Formula & Space group & Functional & Result \\
\hline
monoclinic Ga$_2$CaSiO$_6$ & No. 15 & r²SCAN & magnitude of the Ga quadrupole coupling constant 38.5 MHz; highest nuclear quadrupole resonance frequency of gallium 20.8 MHz; V$_{zz}$ at the Si nucleus 1.26 ×10²¹ V/m²; EFG asymmetry (Si) 0.61 \\
monoclinic NbInSr$_2$O$_6$ & No. 12 & r²SCAN & magnitude of the In quadrupole coupling constant 24.5 MHz; highest nuclear quadrupole resonance frequency of indium 4.03 MHz; V$_{zz}$ at the Nb nucleus 1.29 ×10²¹ V/m²; EFG asymmetry (Nb) 0.66; magnitude of the Nb quadrupole coupling constant 9.94 MHz; highest nuclear quadrupole resonance frequency of niobium 1.60 MHz \\
orthorhombic Al$_2$Au$_{10}$Ca & No. 69 & r²SCAN & magnitude of the Al quadrupole coupling constant 2.55 MHz; highest nuclear quadrupole resonance frequency of aluminum 0.741 MHz \\
rhombohedral NbSc$_2$C$_2$ & No. 166 & r²SCAN & magnitude of the Nb quadrupole coupling constant 29.4 MHz; highest nuclear quadrupole resonance frequency of niobium 4.89 MHz; V$_{zz}$ at the C nucleus 0.08 ×10²¹ V/m²; EFG asymmetry (C) 0.00 \\
trigonal NaKTeBr$_6$ & No. 149 & r2SCAN+rVV10 & magnitude of the Br quadrupole coupling constant 292 MHz; highest nuclear quadrupole resonance frequency of bromine 146 MHz \\
Sr2MgPd4Si3 & P-4m2 & r²SCAN & magnitude of the Mg quadrupole coupling constant 5.19 MHz; highest nuclear quadrupole resonance frequency of magnesium 1.56 MHz \\
CsAg2TaS4 & Ama2 & r2SCAN+rVV10 & magnitude of the Ta quadrupole coupling constant 266 MHz; highest nuclear quadrupole resonance frequency of tantalum 56.5 MHz \\
orthorhombic MoV & No. 65 & r²SCAN & magnitude of the Mo quadrupole coupling constant 1.41 MHz; highest nuclear quadrupole resonance frequency of molybdenum 0.374 MHz \\
CaAl2O(BO3)2 & R32 & r²SCAN & magnitude of the Al quadrupole coupling constant 11.2 MHz; highest nuclear quadrupole resonance frequency of aluminum 3.35 MHz; V$_{zz}$ at the B nucleus 2.72 ×10²¹ V/m²; EFG asymmetry (B) 0.00; magnitude of the B quadrupole coupling constant 2.67 MHz; highest nuclear quadrupole resonance frequency of boron 1.34 MHz \\
Rb2Cu2AuBr6 & C2/m & r2SCAN+rVV10 & magnitude of the Cu quadrupole coupling constant 34.7 MHz; highest nuclear quadrupole resonance frequency of copper 18.0 MHz \\
monoclinic Ge$_2$MoO$_6$ & No. 15 & r2SCAN+U & magnitude of the Mo quadrupole coupling constant 4.14 MHz; highest nuclear quadrupole resonance frequency of molybdenum 1.21 MHz \\
Zr4CoBi & P21/m & r²SCAN & magnitude of the Bi quadrupole coupling constant 270 MHz; highest nuclear quadrupole resonance frequency of bismuth 41.8 MHz \\
monoclinic MnLaSrN$_4$ & No. 11 & r²SCAN & magnitude of the La quadrupole coupling constant 59.4 MHz; highest nuclear quadrupole resonance frequency of lanthanum 11.8 MHz; V$_{zz}$ at the Mn nucleus -2.33 ×10²¹ V/m²; EFG asymmetry (Mn) 0.01; magnitude of the Mn quadrupole coupling constant 18.6 MHz; highest nuclear quadrupole resonance frequency of manganese 5.57 MHz \\
K2CaCdAs2 & P-4m2 & r2SCAN+rVV10 & magnitude of the As quadrupole coupling constant 131 MHz; highest nuclear quadrupole resonance frequency of arsenic 71.1 MHz \\
LiBaUSe3 & P21/m & r2SCAN+rVV10 & magnitude of the Ba quadrupole coupling constant 13.5 MHz; highest nuclear quadrupole resonance frequency of barium 7.05 MHz \\
hexagonal AuSrSb & No. 194 & r2SCAN+rVV10 & magnitude of the Sb quadrupole coupling constant 302 MHz; highest nuclear quadrupole resonance frequency of antimony 90.7 MHz \\
orthorhombic BiSrLi & No. 62 & r2SCAN+rVV10 & magnitude of the Sr quadrupole coupling constant 12.6 MHz; highest nuclear quadrupole resonance frequency of strontium 2.09 MHz; V$_{zz}$ at the Bi nucleus 10.0 ×10²¹ V/m²; EFG asymmetry (Bi) 0.18; magnitude of the Bi quadrupole coupling constant 102 MHz; highest nuclear quadrupole resonance frequency of bismuth 17.0 MHz \\
orthorhombic TaI$_2$Br$_2$ & No. 71 & r2SCAN+rVV10 & magnitude of the Br quadrupole coupling constant 104 MHz; highest nuclear quadrupole resonance frequency of bromine 52.5 MHz \\
tetragonal dibarium titanate (Ba$_2$TiO$_4$) & No. 139 & r²SCAN & magnitude of the Ti quadrupole coupling constant 23.7 MHz; highest nuclear quadrupole resonance frequency of titanium 5.09 MHz \\
orthorhombic MoCa$_2$SrN$_4$ & No. 61 & r²SCAN & magnitude of the Mo quadrupole coupling constant 1.14 MHz; highest nuclear quadrupole resonance frequency of molybdenum 0.302 MHz \\
cubic N$_2$H$_8$PuCl$_6$ & No. 225 & r2SCAN+rVV10 & magnitude of the H quadrupole coupling constant 0.213 MHz; highest nuclear quadrupole resonance frequency of hydrogen 0.160 MHz; V$_{zz}$ at the Cl nucleus 3.49 ×10²¹ V/m²; EFG asymmetry (Cl) 0.23; magnitude of the Cl quadrupole coupling constant 6.89 MHz; highest nuclear quadrupole resonance frequency of chlorine 3.48 MHz \\
cubic WNbBa$_2$O$_6$ & No. 225 & r2SCAN+U & magnitude of the Nb quadrupole coupling constant 1.97 MHz; highest nuclear quadrupole resonance frequency of niobium 0.328 MHz; V$_{zz}$ at the W nucleus -0.52 ×10²¹ V/m²; EFG asymmetry (W) 0.00; V$_{zz}$ at the O nucleus 3.20 ×10²¹ V/m²; EFG asymmetry (O) 0.13 \\
tetragonal ordered Hf$_{0.5}$Ti$_{0.5}$N & No. 123 & r²SCAN & magnitude of the Ti quadrupole coupling constant 2.90 MHz; highest nuclear quadrupole resonance frequency of titanium 0.621 MHz \\
tetragonal SnInCu$_2$S$_4$ & No. 121 & r²SCAN & magnitude of the In quadrupole coupling constant 55.1 MHz; highest nuclear quadrupole resonance frequency of indium 9.19 MHz; V$_{zz}$ at the Sn nucleus 1.68 ×10²¹ V/m²; EFG asymmetry (Sn) 0.00; V$_{zz}$ at the S nucleus -5.55 ×10²¹ V/m²; EFG asymmetry (S) 0.68 \\